Computed values

1. Ca<sub>2</sub>SbTaO<sub>6</sub> [I4/m, No. 87]: DFT (LDA) atomic volume 13 Å^3/atom
2. Ti<sub>2</sub>PbSrO<sub>6</sub> [P4/mmm, No. 123], (001) in-plane biaxial strain of +0.75%: DFT (r2SCAN) atomic volume 12 Å^3/atom